Calculated properties

compound; space group; system; method; distance between germanium and its closest atom in the bulk, charge +1 [Å]; net charge on the germanium atom from Löwdin population analysis, for the bulk defect with total charge +1 [e]
cubic indium(III) phosphide (InP); F-43m; substitutional Ge on the In site at the P-core 30° Shockley partial, Burgers vector 1/6⟨112⟩, line along ⟨110⟩, glide plane (111), core structure: glide set, with its core atoms paired along the line, one defect per 16.7 Å of line; r²SCAN; 2.38; 0.35